Compound, Space group, Case, Theory, Remark, Result
Pt3PdNi4, P4mm, "(110) surface, 3.8 Å film", r²SCAN, -, density of states N(E) averaged over approximately EF ± 0.2 eV 0.897 states/eV per atom; spin polarization around the Fermi energy -57.46 %; maximum local spin moment 1.164 μ_B
rhombohedral Mo₃N₂, "R3̄m, No. 166", "C(N) center, site fraction 1/14", DFT-LDA, doubtful: it includes the strain energy of another functional's geometry, substitution energy E_sub 1.6 eV
Ga6TeSe5, P3m1, "neutral Se vacancy (site 3 of 5), 36-atom cell, from the pure elements", r2SCAN+SOC, doubtful: it includes the strain energy of another functional's geometry, energy of formation 3.3 eV
tetragonal La₂Ir₂Pt₂P₃, "I4̄m2, No. 119", "(100) surface plane, 6.1 Å thin film", r²SCAN, -, calculated energy band gap 0.0 eV
rhombohedral RbTlBr₃, "R3̄, No. 148", "Sn(Tl) center (site 1 of 2), site fraction 1/6", DFT-LDA, -, calculated largest spacing between adjacent energy levels near the Fermi level 1.730 eV; calculated occupied-unoccupied gap 0.000 eV
tetragonal AuGaSe₂, "P4₂/m, No. 84", "neutral Au(Se) center, 32 atoms/cell", r²SCAN, -, net spin magnetic moment per cell 1 μ_B; maximum local spin moment 0.102 μ_B
monoclinic Y₆BSe₃S₂, "C2/m, No. 12", -, HISS, -, calculated energy band gap 0.0 eV
monoclinic ZrPS, "C2/m, No. 12", "Br(S) center, site fraction 1/10", GGA-PBEsol, -, density of states N(E) averaged over approximately EF ± 0.4 eV 0.160 states/eV per atom
rock-salt scandium(III) nitride, -, -, rev-vdW-DF2, -, density of states N(E) averaged over approximately EF ± 0.4 eV 0.037 states/eV per atom
LaRhGa3, I4mm, "(100) surface, 8.6 Å film", r²SCAN, -, work function Φ 3.9 eV
orthorhombic CaLaIrCu, "Amm2, No. 38", "(110) surface plane, 8.6 Å thin film", BEEF-vdW, -, work function Φ 3.3 eV
hexagonal ThPtAl, "P6̄2m, No. 189", "(101̄0) surface plane, 6.2 Å thin film", r²SCAN, -, work function Φ 2.8 eV
L12 MnNi₃, "Pm3̄m, No. 221", "Ti(Mn) center, site fraction 1/8", GGA-PBEsol, -, substitution energy E_sub -1.6 eV
Fe6PtNi2, C2/m, -, HSE, -, magnetization M 2.2 μB per atom
Ti2V3Si4, P21/c, "(010) surface, 9.6 Å film", HSE, -, density of states N(E) averaged over approximately EF ± 0.2 eV 0.363 states/eV per atom
monoclinic InCoTiSe₃, "P2₁/m, No. 11", "neutral Coᵢ center, 36 atoms/cell", GGA-PBEsol, -, density of states N(E) averaged over approximately EF ± 0.4 eV 0.560 states/eV per atom; spin polarization around the Fermi energy -22.25 %; net spin magnetic moment per cell 7.641 μ_B; maximum local spin moment 1.194 μ_B
hexagonal CoNiCu₂, "P6̄m2, No. 187", "(112̄0) surface plane, 6.2 Å thin film", MACE-MPA-0 (machine-learned potential), -, surface formation energy 1.9 J/m²
Au2Ag7Ga2, C2/m, -, r²SCAN, -, density of states N(E) averaged over approximately EF ± 0.4 eV 0.254 states/eV per atom
hexagonal YAuSi, "P6₃mc, No. 186", "neutral Va(Au) center, pure-element reservoirs, 24-atom supercell", optB88-vdW, doubtful: it includes the strain energy of another functional's geometry, energy of formation 1.9 eV
cubic TiPdZn₂, "F4̄3m, No. 216", -, PET-MAD-S 1.6 (machine-learned potential), -, G_VRH 39.19 GPa; Hill-averaged Young's modulus 107.0 GPa; elastic stiffness coefficient c11 152.1 GPa; elastic stiffness coefficient c12 122.9 GPa; elastic stiffness coefficient c44 73.99 GPa; Poisson's ratio (Voigt–Reuss–Hill average) 0.365
In3Al2N3P2, Cm, "(010) surface, 7.2 Å film", r2SCAN+rVV10, -, ionization energy 5.3 eV
Cu2CdHfS4, Fmm2, -, vdW-DF, -, reciprocal of the direction-averaged inverse hole effective mass 1.360 m_0
cubic Rh₃Ga, "Pm3̄m, No. 221", "(111) surface plane, 10.9 Å thin film", r²SCAN, -, calculated energy band gap 0.0 eV
monoclinic Ga₄Al₃AsSb₆, "Cm, No. 8", -, r²SCAN, -, a 7.467 Å; cell length b 4.307 Å; cell parameter along the c axis 24.73 Å
tetragonal ordered Sn₀.₅Ge₀.₅, "P4̄m2, No. 115", "Mn(Sn) center (site 1 of 2), site fraction 1/16", DFT-LDA, -, substitution energy E_sub 1.8 eV
AgCuIn2TeS3, Cm, -, PET-MAD-S 1.6 (machine-learned potential), -, polycrystalline shear wave velocity 1.812 km s⁻¹; θD from elastic constants 208.4 K
monoclinic Pb₇Se₅Te₂, "C2/m, No. 12", "neutral Va(Pb) center (site 4 of 4), pure-element reservoirs, 42-atom supercell", GGA-PBEsol, -, energy of formation 2.1 eV
orthorhombic Y₂IrRh₃Ge₄, "C222, No. 21", "Si(Ge) center (next to 1 Ge and 4 Rh), site fraction 1/12", HSE, -, density of states N(E) averaged over approximately EF ± 0.4 eV 0.309 states/eV per atom
tetragonal CaCu₂P₂, "I4/mmm, No. 139", "neutral Va(Ca) center, 25 atoms/cell", GGA-PBEsol, -, density of states N(E) averaged over approximately EF ± 0.4 eV 0.196 states/eV per atom
monoclinic CoNi₂Sn₄, "C2/m, No. 12", -, HSE03, -, calculated energy band gap 0.0 eV
cubic Mo₁₅Co, "Pm3̄m, No. 221", -, PBEsol+DMFT, -, largest paramagnetic-state d-shell local moment at long times 0.954 μ_B; highest instantaneous on-site magnetic moment of the d electrons 1.763 μ_B
BaPdGe₃, -, "(100) thin film, about 9 Å thick, with nickel in place of the outermost palladium", r²SCAN, -, work function Φ 3.6 eV